formula & space group & case & theory & result \\
\hline
Hf3Ti3Ge2Si & P31m & neutral Ti vacancy, 27-atom cell & DFT-PBEsol & density of electronic states g(E) within roughly 0.4 eV on either side of the Fermi level 0.794 states/eV per atom \\
SrAgCu$_{2}$Sb$_{2}$ (strontium silver copper antimonide) & P-3m1, #164 & Sr-site La (La$_\text{Sr}$), 1 in 4 & DFT-r2SCAN & density of electronic states g(E) within roughly 0.4 eV on either side of the Fermi level 0.381 states/eV per atom \\
WRh3 & P63/mmc & - & rMS-RPBEl & density of electronic states g(E) within roughly 0.4 eV on either side of the Fermi level 0.688 states/eV per atom \\
HfZr4MoN6 & Pm & - & HLE17 & density of electronic states g(E) within roughly 0.4 eV on either side of the Fermi level 0.425 states/eV per atom \\
intermetallic BaPd$_{2}$Bi$_{3}$ & R-3m, #166 & neutral N interstitial (N$_\text{i}$), 24-atom cell & DFT-HSE06 & density of electronic states g(E) within roughly 0.4 eV on either side of the Fermi level 0.339 states/eV per atom \\
AuCu4 & Immm & neutral Au-on-Cu antisite (next to 1 Au and 11 Cu), 35-atom cell & DFT-HSE06 & density of electronic states g(E) within roughly 0.4 eV on either side of the Fermi level 0.223 states/eV per atom \\
TaV3Pt12 & Fmm2 & - & DFT-r2SCAN & density of electronic states g(E) within roughly 0.4 eV on either side of the Fermi level 0.769 states/eV per atom; VPt$_{3}$–TaPt$_{3}$ mixing energy (Pmmn endmembers as reference) 4.630 meV/atom \\
Ca$_{2}$Ir$_{3}$PtSi$_{4}$ (calcium iridium platinum silicide) & C222, #21 & Si-site Ga (Ga$_\text{Si}$) (site 2 of 3), 1 in 12 & SCAN+rVV10 & density of electronic states g(E) within roughly 0.4 eV on either side of the Fermi level 0.430 states/eV per atom \\
D019 SnNi$_{3}$ & - & Sn-site Ga (Ga$_\text{Sn}$), 1 in 6 & r²SCAN+SOC & density of electronic states g(E) within roughly 0.4 eV on either side of the Fermi level 0.852 states/eV per atom \\
Nb2W2Mo3C7 & P3m1 & - & DFT-PBEsol & density of electronic states g(E) within roughly 0.4 eV on either side of the Fermi level 0.363 states/eV per atom \\
Mo$_{2}$TaS$_{3}$Se$_{3}$ & Cm, #8 & - & rVV10 & density of electronic states g(E) within roughly 0.4 eV on either side of the Fermi level 0.400 states/eV per atom \\
intermetallic Fe$_{3}$Sn & P6$_{3}$/mmc, #194 & Sn-site Mn (Mn$_\text{Sn}$), 1 in 6 & DFT-HSE06 & density of electronic states g(E) within roughly 0.4 eV on either side of the Fermi level 0.304 states/eV per atom; spin polarisation near the Fermi level -26.46 % \\
NiAs-type titanium monosulphide & - & Ti-site In (In$_\text{Ti}$), 1 in 18 & DFT (LDA) & density of electronic states g(E) within roughly 0.4 eV on either side of the Fermi level 0.636 states/eV per atom \\
intermetallic LaAuAl$_{3}$Ga$_{3}$ & P4mm, #99 & - & DFT-r2SCAN & density of electronic states g(E) within roughly 0.4 eV on either side of the Fermi level 0.243 states/eV per atom; LaAuGa$_{6}$–LaAuAl$_{6}$ mixing energy (P4/mmm endmembers as reference) -31.32 meV/atom \\
Co$_{2}$LaBP & I4mm, #107 & - & HSE12s & density of electronic states g(E) within roughly 0.4 eV on either side of the Fermi level 0.336 states/eV per atom \\
6H-barium ruthenium trioxide & P6$_{3}$/mmc, #194 & O-site H (H$_\text{O}$) (site 1 of 2), 1 in 18 & OFR2 & density of electronic states g(E) within roughly 0.4 eV on either side of the Fermi level 0.642 states/eV per atom \\